Calculated properties

Compound & Space group & System & Theory & Remark & Result \\
\hline
HfZr3CN3 & Pmm2 & - & vdW-DF & doubtful: the k-mesh, or the interpolation on it, may be too coarse & density of states within about 0.2 eV of the Fermi level 0.324 states/eV per atom \\
Si7C & Amm2 & -3% (010) biaxial strain, out-of-plane dimension fixed & DFT-HSE06 & - & density of states within about 0.2 eV of the Fermi level 0.059 states/eV per atom \\
Sc6O & P-31m & under 1.5 GPa pressure & DFT-r2SCAN & - & density of states within about 0.2 eV of the Fermi level 1.409 states/eV per atom \\
Zr2As & I4/mmm & under 16 GPa pressure & DFT-HSE06 & - & density of states within about 0.2 eV of the Fermi level 0.424 states/eV per atom \\
Y2NiZn & P4/mmm & - & optB86b-vdW & - & density of states within about 0.2 eV of the Fermi level 0.612 states/eV per atom; mean Fermi velocity 4.630 10⁵ m/s \\
Au5In & P-62m & - & DFT-HSE06 & - & density of states within about 0.2 eV of the Fermi level 0.264 states/eV per atom \\
Nb3Ru & Immm & - & MS-PBEl & - & density of states within about 0.2 eV of the Fermi level 0.594 states/eV per atom; mean Fermi velocity 5.524 10⁵ m/s \\
CaLaCd2 & Fm-3m & on the lattice of CaLaRh2 & HSE12s+SOC & - & density of states within about 0.2 eV of the Fermi level 0.508 states/eV per atom; mean Fermi velocity 6.048 10⁵ m/s \\
BaNiIn & P63/mmc & - & HSE03 & - & density of states within about 0.2 eV of the Fermi level 0.707 states/eV per atom \\
3R-TaS2 & R3m & - & MS-PBEl & - & density of states within about 0.2 eV of the Fermi level 0.746 states/eV per atom; mean Fermi velocity 2.710 10⁵ m/s \\
ScNb3Zr2 & P-62m & - & MS-B86bl & - & density of states within about 0.2 eV of the Fermi level 1.224 states/eV per atom \\
Ir3Zn & P4/mmm & - & DFT-r2SCAN & - & density of states within about 0.2 eV of the Fermi level 0.632 states/eV per atom; mean Fermi velocity 5.434 10⁵ m/s; Drude plasma energy (mean over directions) 6.705 eV; Drude plasma energy (in the basal plane) 7.193 eV; Drude plasma energy (along c) 5.603 eV; resistivity times mean free path, ρλ (mean over directions) 7.021 10⁻¹⁶ Ω m² \\
Hf3TaC2N2 & Cmmm & using the Hf3ZrC2N2 cell parameters & DFT-HSE06 & - & density of states within about 0.2 eV of the Fermi level 0.236 states/eV per atom \\
WTaN2 & P3m1 & on the lattice of WMoN2 & DFT-r2SCAN & - & density of states within about 0.2 eV of the Fermi level 0.723 states/eV per atom; mean Fermi velocity 2.705 10⁵ m/s; Drude plasma energy (mean over directions) 4.024 eV; Drude plasma energy (in the basal plane) 4.356 eV; Drude plasma energy (along c) 3.261 eV; resistivity times mean free path, ρλ (mean over directions) 10.12 10⁻¹⁶ Ω m² \\
RuIr3 & Cmmm & - & HSE12 & - & density of states within about 0.2 eV of the Fermi level 0.633 states/eV per atom; mean Fermi velocity 8.510 10⁵ m/s \\
RhZn2In & I-4m2 & - & DFT-HSE06 & - & density of states within about 0.2 eV of the Fermi level 0.238 states/eV per atom; mean Fermi velocity 8.697 10⁵ m/s \\
ScPtCoIn & F-43m & - & DFT-PBEsol & - & density of states within about 0.2 eV of the Fermi level 0.344 states/eV per atom; mean Fermi velocity 5.341 10⁵ m/s; spin polarisation near the Fermi level 39.73 %; shear modulus (Hill average) 60.21 GPa; Young's modulus (Hill average) 159.3 GPa; elastic constant C11 195.7 GPa \\
V2MoAu & P4/nmm & - & HSE12 & - & density of states within about 0.2 eV of the Fermi level 0.470 states/eV per atom \\
Ti2MoAu & P4/mmm & - & mBEEF & - & density of states within about 0.2 eV of the Fermi level 0.794 states/eV per atom; mean Fermi velocity 3.338 10⁵ m/s \\
ScCu2Ga4 & R-3m & - & DFT-HSE06 & - & density of states within about 0.2 eV of the Fermi level 0.223 states/eV per atom \\
AlGa3N3As & Cm & - & BEEF-vdW & - & density of states within about 0.2 eV of the Fermi level 0.090 states/eV per atom \\
TaGe2 & P4/nmm & - & DFT-PBEsol & - & density of states within about 0.2 eV of the Fermi level 0.367 states/eV per atom; Drude plasma energy (mean over directions) 4.257 eV; Drude plasma energy (in the basal plane) 4.894 eV; Drude plasma energy (along c) 2.545 eV; resistivity times mean free path, ρλ (mean over directions) 15.86 10⁻¹⁶ Ω m²; resistivity times mean free path, ρλ (in the basal plane) 11.91 10⁻¹⁶ Ω m² \\
AlB3P2As2 & P3m1 & -2% biaxial strain in the (0001) plane & revTPSS & - & density of states within about 0.2 eV of the Fermi level 0.222 states/eV per atom \\
TaCo2B2 & I4/mmm & -2.25% biaxial strain in the (110) plane, other dimensions held & DFT-r2SCAN & - & density of states within about 0.2 eV of the Fermi level 0.458 states/eV per atom; energy relative to the unstrained cell 25.19 meV/atom; mean in-plane stress, positive in tension -20.05 GPa \\
V5Cu & Cmmm & - & MGGAC & - & density of states within about 0.2 eV of the Fermi level 0.998 states/eV per atom \\
PdNiIn & P4/nmm & - & DFT-r2SCAN & - & density of states within about 0.2 eV of the Fermi level 0.555 states/eV per atom \\
YPdAu4 & F-43m & - & DFT-r2SCAN & - & density of states within about 0.2 eV of the Fermi level 0.531 states/eV per atom; Drude plasma energy (mean over directions) 4.694 eV; resistivity times mean free path, ρλ (mean over directions) 13.64 10⁻¹⁶ Ω m² \\
VPdNi & P-6m2 & - & DFT-PBEsol & - & density of states within about 0.2 eV of the Fermi level 0.801 states/eV per atom; mean Fermi velocity 3.755 10⁵ m/s \\
Y2ZrN3 & P-3m1 & under 4 GPa pressure & PBEsol+SOC & - & density of states within about 0.2 eV of the Fermi level 0.190 states/eV per atom \\
Pd5GeSi4 & P4/mmm & - & DFT-r2SCAN & doubtful & density of states within about 0.2 eV of the Fermi level 0.331 states/eV per atom \\
Au4Al & C2/m & - & DFT-PBEsol & - & density of states within about 0.2 eV of the Fermi level 0.294 states/eV per atom; Drude plasma energy (mean over directions) 7.587 eV; resistivity times mean free path, ρλ (mean over directions) 9.762 10⁻¹⁶ Ω m² \\
Au2Ag3 & R-3m & - & r2SCAN+rVV10 & - & density of states within about 0.2 eV of the Fermi level 0.252 states/eV per atom \\